Computed values

compound	case	functional	remark	core-level Ni 2p3/2 binding-energy shift (relative to the substrate's own line) [eV]
bare Pnma-NiSi(010) (shortest cell edge along b)	surface Ni atom (bonded to H and 5 Si, and to Si of the adsorbate; 0.2 Å above the adsorbate-free surface's top heavy atom) beside intact adsorbed SiH2(NMe2)2, coverage 0.89 per nm²	PBEsol ΔSCF on r²SCAN+rVV10 geometries	its lab check passed, but had no case like this; the thin slab distorts; the surface is metastable, as it has a lower form	-0.46